Computed values

When an O atom (of a hydroxyl; neighbours In at 2.16 Å (which has 6 O), In at 2.27 Å (6 O), In at 2.32 Å (6 O); H at 0.991 Å; 0.99 Å from the defect) at interstitial H (charge -1; as a hydroxyl; nearest metals In at 2.5 Å, In at 2.7 Å, In at 2.7 Å, In at 2.7 Å and In at 2.8 Å) in amorphous indium-gallium oxide (2:1 In:Ga) is calculated with r2SCAN (remark: such values missed their lab check; a learned potential made the glass; metals trap two of the electrons, and in HSE06 such forms are almost never as stable as charge +1; includes a lasting rearrangement of the glass), the nuclear quadrupole coupling constant C_Q of ¹⁷O is -4.37 MHz and the EFG tensor asymmetry is 0.59.
When an O atom (bonded to 1 In, 1 Ga and 1 Zn at 1.80 to 2.10 Å) in amorphous In-Ga-Zn-O (In:Ga:Zn = 1:2:1) (defect-free, melt-quenched sample 5) is calculated with HSE06 on r2SCAN geometries (remark: such values missed their lab check; a learned potential made the glass), the nuclear quadrupole coupling constant C_Q of ¹⁷O is 4.82 MHz.
When an O atom (bonded to 2 Ga and 1 Zn; 2.30 Å from the defect) at interstitial H (charge -1; as H on metal; nearest metals Ga at 1.5 Å, Zn at 2.1 Å, Ga at 2.5 Å, Ga at 2.8 Å and Ga at 2.9 Å) in amorphous gallium-zinc oxide (5:1 Ga:Zn) is calculated with HSE06 on r2SCAN geometries (remark: such values missed their lab check; a learned potential made the glass; usually not the lowest form at this charge), the nuclear quadrupole coupling constant C_Q of ¹⁷O is 5.30 MHz.
We ran r2SCAN on an O atom (bonded to 1 In and 3 Zn; 3.76 Å from the defect) at interstitial H (charge -1; as a hydroxyl; nearest metals Zn at 2.3 Å, In at 2.4 Å, Zn at 2.5 Å, Zn at 2.6 Å and In at 3.1 Å) in amorphous indium-zinc oxide (1:2 In:Zn) (remark: such values missed their lab check; a learned potential made the glass; it may ionize in a larger cell; metals trap two of the electrons, and in HSE06 such forms are almost never as stable as charge +1; includes a lasting rearrangement of the glass) and found that its nuclear quadrupole coupling constant C_Q of ¹⁷O is -2.51 MHz and its EFG tensor asymmetry is 0.58.
We ran HSE06 on r2SCAN geometries on an O atom (bonded to 2 In and 1 Ga; 3.85 Å from the defect) at an O vacancy holding two H (charge 0; as two H on metals; the missing O was bonded to 1 In and 2 Ga; nearest metals Ga at 2.0 Å, Ga at 2.2 Å, In at 2.3 Å, Ga at 2.8 Å and Ga at 3.5 Å) in amorphous indium-gallium oxide (1:2 In:Ga) (remark: such values missed their lab check; a learned potential made the glass) and found that its nuclear quadrupole coupling constant C_Q of ¹⁷O is 5.87 MHz.
When an O atom (bonded to 3 Ga; 3.11 Å from the defect) at an O vacancy (charge 0; the missing O was bonded to 2 Ga; nearest metals Ga at 1.4 Å, Ga at 1.6 Å, Ga at 2.7 Å, Ga at 3.6 Å and Ga at 3.6 Å) in Ga2O3 in the amorphous phase is calculated with HSE06 on r2SCAN geometries (remark: such values missed their lab check; a learned potential made the glass), the nuclear quadrupole coupling constant C_Q of ¹⁷O is 5.78 MHz.
We ran LAK on r2SCAN geometries on an O atom (bonded to 1 Ga and 3 Zn; 2.77 Å from the defect) at an O vacancy holding one H (charge -1; as H on metal; the missing O was bonded to 1 Ga and 2 Zn; nearest metals Zn at 1.5 Å, Ga at 1.6 Å, Zn at 1.9 Å, Ga at 3.2 Å and Zn at 3.2 Å) in amorphous gallium-zinc oxide (1:2 Ga:Zn) (remark: such values missed their lab check; a learned potential made the glass; metals trap two of the electrons, and in HSE06 such forms are almost never as stable as charge +1) and found that its nuclear quadrupole coupling constant C_Q of ¹⁷O is -3.53 MHz.
When an O atom (bonded to 2 Ga and 1 Zn; to 2 Ga and 2 Zn without the defect; 2.38 Å from the defect) at interstitial H (charge +1; as a hydroxyl; nearest metals Zn at 2.3 Å, Ga at 2.3 Å, Zn at 2.4 Å, Ga at 2.6 Å and Ga at 2.6 Å) in amorphous gallium-zinc oxide (1:1 Ga:Zn) is calculated with r2SCAN (remark: such values missed their lab check; a learned potential made the glass), the nuclear quadrupole coupling constant C_Q of ¹⁷O is 3.57 MHz and the EFG tensor asymmetry is 0.78.
When an O atom (of a hydroxyl; neighbours Zn at 2.00 Å (which has 4 O), Zn at 2.05 Å (3 O), Zn at 2.05 Å (6 O); H at 0.980 Å; 0.98 Å from the defect) at interstitial H (charge -1; as a hydroxyl; nearest metals Zn at 2.5 Å, Zn at 2.5 Å, Zn at 2.7 Å, Ga at 2.8 Å and In at 3.1 Å) in amorphous In-Ga-Zn oxide (In:Ga:Zn = 1:1:2) is calculated with r2SCAN (remark: such values missed their lab check; a learned potential made the glass; it may ionize in a larger cell; metals trap two of the electrons, and in HSE06 such forms are almost never as stable as charge +1; includes a lasting rearrangement of the glass), the nuclear quadrupole coupling constant C_Q of ¹⁷O is -5.07 MHz and the EFG tensor asymmetry is 0.48.
When an O atom (bonded to 1 Ga and 2 Zn; 2.86 Å from the defect) at an O vacancy holding one H (charge +1; as H on metal; the missing O was bonded to 1 Ga and 2 Zn; nearest metals Zn at 1.8 Å, Ga at 1.8 Å, Ga at 2.8 Å, Zn at 2.9 Å and Zn at 3.4 Å) in amorphous In-Ga-Zn-O (In:Ga:Zn = 1:3:6) is calculated with LAK on r2SCAN geometries (remark: such values missed their lab check; a learned potential made the glass), the nuclear quadrupole coupling constant C_Q of ¹⁷O is -3.34 MHz.
We ran r2SCAN on an O atom (bonded to 2 In and 2 Zn at 1.95 to 2.20 Å) in amorphous In-Ga-Zn-O (In:Ga:Zn = 2:1:2) (defect-free, melt-quenched sample 5) (remark: such values missed their lab check; a learned potential made the glass) and found that its nuclear quadrupole coupling constant C_Q of ¹⁷O is 2.45 MHz and its EFG tensor asymmetry is 0.83.
We ran r2SCAN on an O atom (bonded to 2 Ga and 1 Zn; 3.97 Å from the defect) at an O vacancy holding one H (charge +1; as H on metal; the missing O was bonded to 1 Ga and 3 Zn; nearest metals Zn at 1.8 Å, Zn at 2.0 Å, Zn at 2.3 Å, Ga at 2.9 Å and Zn at 3.4 Å) in amorphous In-Ga-Zn-O (In:Ga:Zn = 2:1:3) (remark: such values missed their lab check; a learned potential made the glass) and found that its nuclear quadrupole coupling constant C_Q of ¹⁷O is 4.87 MHz and its EFG tensor asymmetry is 0.35.
We ran LAK on r2SCAN geometries on an O atom (bonded to 3 Ga; 3.42 Å from the defect) at interstitial H (charge -1; as H on metal; nearest metals Ga at 1.6 Å, Ga at 1.6 Å, Ga at 2.5 Å, Ga at 3.1 Å and Ga at 3.3 Å) in amorphous In-Ga-Zn oxide (In:Ga:Zn = 1:4:1) (remark: such values missed their lab check; a learned potential made the glass; usually not the lowest form at this charge; includes a lasting rearrangement of the glass) and found that its nuclear quadrupole coupling constant C_Q of ¹⁷O is 3.32 MHz.
We ran LAK on r2SCAN geometries on an O atom (bonded to 3 In and 1 Zn; 3.42 Å from the defect) at an O vacancy (charge 0; the missing O was bonded to 4 In; nearest metals In at 1.8 Å, In at 2.1 Å, In at 2.2 Å, In at 2.8 Å and In at 3.5 Å) in amorphous In-Ga-Zn-O (In:Ga:Zn = 4:1:1) (remark: such values missed their lab check; a learned potential made the glass; includes a lasting rearrangement of the glass) and found that its nuclear quadrupole coupling constant C_Q of ¹⁷O is 1.72 MHz.
When an O atom (bonded to 3 In and 1 Zn; 3.53 Å from the defect) at interstitial H (charge -1; as H on metal; nearest metals In at 1.8 Å, Zn at 2.5 Å, Zn at 2.6 Å, Zn at 2.7 Å and Zn at 3.2 Å) in amorphous In-Zn oxide (In:Zn = 1:3) is calculated with LAK on r2SCAN geometries (remark: such values missed their lab check; a learned potential made the glass; usually not the lowest form at this charge), the nuclear quadrupole coupling constant C_Q of ¹⁷O is -2.38 MHz.
We ran HSE06 on r2SCAN geometries on an O atom (bonded to 3 In and 1 Zn; 2.68 Å from the defect) (the higher in coupling of 2 such) at an O vacancy holding two H (charge 0; as two H on metals; the missing O was bonded to 4 In; nearest metals In at 1.9 Å, In at 2.1 Å, In at 2.4 Å, In at 2.6 Å and In at 3.4 Å) in amorphous indium-zinc oxide (2:1 In:Zn) (remark: such values missed their lab check; a learned potential made the glass) and found that its nuclear quadrupole coupling constant C_Q of ¹⁷O is 4.93 MHz.
We ran r2SCAN on an O atom (bonded to 1 Ga and 3 Zn; 3.64 Å from the defect) at interstitial H (charge -1; as a hydroxyl; nearest metals Zn at 2.3 Å, In at 2.6 Å, Ga at 2.8 Å, In at 2.9 Å and Zn at 3.0 Å) in amorphous In-Ga-Zn-O (In:Ga:Zn = 5:1:3) (remark: such values missed their lab check; a learned potential made the glass; it may ionize in a larger cell; metals trap two of the electrons, and in HSE06 such forms are almost never as stable as charge +1) and found that its nuclear quadrupole coupling constant C_Q of ¹⁷O is -2.29 MHz and its EFG tensor asymmetry is 0.53.
When an O atom (of a hydroxyl; neighbours Ga at 1.93 Å (which has 5 O), In at 2.23 Å (6 O); H at 0.987 Å; 0.99 Å from the defect) at interstitial H (charge +1; as a hydroxyl; nearest metals Ga at 2.4 Å, In at 2.6 Å, Ga at 2.7 Å, Ga at 3.1 Å and Ga at 3.2 Å) in amorphous In-Ga-Zn-O (In:Ga:Zn = 3:2:1) is calculated with HSE06 on r2SCAN geometries (remark: such values missed their lab check; a learned potential made the glass; includes a lasting rearrangement of the glass), the nuclear quadrupole coupling constant C_Q of ¹⁷O is 6.32 MHz and the EFG tensor asymmetry is 0.56.
We ran HSE06 on r2SCAN geometries on an O atom (bonded to 3 In; 2.77 Å from the defect) at interstitial H (charge +1; as a hydroxyl; nearest metals In at 2.3 Å, In at 2.6 Å, In at 2.7 Å, In at 2.9 Å and In at 3.3 Å) in amorphous In-Ga-Zn-O (In:Ga:Zn = 3:1:1) (remark: such values missed their lab check; a learned potential made the glass; includes a lasting rearrangement of the glass) and found that its nuclear quadrupole coupling constant C_Q of ¹⁷O is 5.86 MHz.
When an O atom (bonded to 2 In and 2 Zn at 2.01 to 2.27 Å) in amorphous indium-zinc oxide (5:1 In:Zn) (defect-free, melt-quenched sample 5) is calculated with HSE06 on r2SCAN geometries (remark: such values missed their lab check; a learned potential made the glass), the nuclear quadrupole coupling constant C_Q of ¹⁷O is 3.89 MHz.
We ran r2SCAN on an O atom (bonded to 2 Ga and 1 Zn at 1.84 to 1.96 Å) in amorphous gallium-zinc oxide (2:1 Ga:Zn) (defect-free, melt-quenched sample 5) (remark: such values missed their lab check; a learned potential made the glass) and found that its nuclear quadrupole coupling constant C_Q of ¹⁷O is 5.32 MHz and its EFG tensor asymmetry is 0.49.
When an O atom (bonded to 2 In and 2 Ga at 1.83 to 2.27 Å) in amorphous In-Ga oxide (In:Ga = 1:5) (defect-free, quenched sample 5) is calculated with r2SCAN (remark: such values missed their lab check; a learned potential made the glass), the nuclear quadrupole coupling constant C_Q of ¹⁷O is -2.89 MHz and the EFG tensor asymmetry is 0.21.
When an O atom (bonded to 4 Zn; 3.49 Å from the defect) at an O vacancy (charge 0; the missing O was bonded to 1 In and 3 Zn; nearest metals Zn at 1.7 Å, In at 1.8 Å, Zn at 2.1 Å, Zn at 2.2 Å and Zn at 3.2 Å) in amorphous indium-zinc oxide (1:5 In:Zn) is calculated with r2SCAN (remark: such values missed their lab check; a learned potential made the glass; includes a lasting rearrangement of the glass), the nuclear quadrupole coupling constant C_Q of ¹⁷O is 3.06 MHz and the EFG tensor asymmetry is 0.60.
We ran r2SCAN on an O atom (neighbours Ga at 1.86 Å (which has 5 O), Ga at 2.01 Å (5 O), In at 2.11 Å (5 O); H at 2.21 Å; 2.21 Å from the defect) at an O vacancy with one H 2.6 Å away (charge -1; as H on metal; the missing O was bonded to 1 In, 1 Ga and 1 Zn; the metals nearest to the vacant site are In at 1.5 Å, Ga at 1.6 Å, Ga at 2.6 Å, Ga at 3.5 Å and Ga at 3.6 Å) in InGaZnO4 in the amorphous phase (remark: such values missed their lab check; a learned potential made the glass; the structure isn't a minimum in HSE06; metals trap two of the electrons, and in HSE06 such forms are almost never as stable as charge +1; the sign means little, as η is near 1) and found that its nuclear quadrupole coupling constant C_Q of ¹⁷O is -2.85 MHz and its EFG tensor asymmetry is 0.94.
We ran r2SCAN on an O atom (bonded to 4 In at 2.16 to 2.23 Å) (the lower in coupling of 2 such) in In2O3 in the amorphous phase (defect-free, melt-quenched sample 7) (remark: such values missed their lab check; a learned potential made the glass) and found that its nuclear quadrupole coupling constant C_Q of ¹⁷O is 1.69 MHz and its EFG tensor asymmetry is 0.19.
We ran HSE06 on r2SCAN geometries on an O atom (bonded to 4 Zn; 3.80 Å from the defect) at interstitial H (charge +1; as a hydroxyl; nearest metals Zn at 2.4 Å, Zn at 2.4 Å, Zn at 2.5 Å, Zn at 2.6 Å and Zn at 2.8 Å) in amorphous gallium-zinc oxide (1:5 Ga:Zn) (remark: such values missed their lab check; a learned potential made the glass; includes a lasting rearrangement of the glass) and found that its nuclear quadrupole coupling constant C_Q of ¹⁷O is 2.03 MHz.
We ran r2SCAN on an O atom (bonded to 2 In and 1 Ga; 3.50 Å from the defect) at interstitial H (charge +1; as a hydroxyl; nearest metals Ga at 2.6 Å, Ga at 2.6 Å, In at 2.7 Å, Zn at 2.8 Å and Ga at 2.8 Å) in amorphous In-Ga-Zn oxide (In:Ga:Zn = 2:3:1) (remark: such values missed their lab check; a learned potential made the glass; includes a lasting rearrangement of the glass) and found that its nuclear quadrupole coupling constant C_Q of ¹⁷O is 5.74 MHz and its EFG tensor asymmetry is 0.27.